First-principles data

Formula, Space group, Theory, Formation energy [eV atom⁻¹]
ZnPt3O6, Cmmm, r²SCAN, -0.87
AlGaNAs, P3m1, GGA-PBEsol, -0.38